According to DFT-PBEsol, ε-FeSi (P213) has an average volume per atom of 10.7 A^3/atom.

At the vdW-DF2 level, Sc6Ag5Sn (Immm) shows a theoretical band gap of 0.00 eV.

According to rVV10, a Pb substitutional on Al (Pb(Al)) in TiNb2Ru4Al (R-3m) (1 in 4) has a DOS within ~0.4 eV of E_F of 0.739 states/eV per atom.

At the DFT (LDA) level, Al2AsP (P4/mmm) (remark: doubtful: the cell and its end members may not have kept one structure) shows a mixing energy relative to AlAs and AlP in the Fm-3m structure of 18.84 meV per atom.

At the vdW-DF3-opt1 level, a (100) film of BaZrN2 (about 10 Å thick, with Pb for the outermost Ba) shows an ionization energy of 4.22 eV.

According to DFT-PBEsol, Ca3MnCo2Ru3P6 (F222) has a DOS within ~0.4 eV of E_F of 0.450 states/eV per atom and a mixing energy relative to CaMnRuP2 and CaCoRuP2 in the I-4m2 structure of -14.72 meV per atom.

According to DFT (LDA), CrIrNi (P21/m) has a DOS within ~0.2 eV of E_F of 0.817 states/eV per atom.

At the hybrid DFT (HSE06) level, a Sn substitutional on Ge (Sn(Ge)) (next to 2 C and 2 Si) in Ge2Si7C (Imm2) (10% Sn) shows a theoretical maximum gap around the Fermi energy of 0.350 eV and a theoretical gap between the highest occupied and lowest unoccupied levels of 0.350 eV.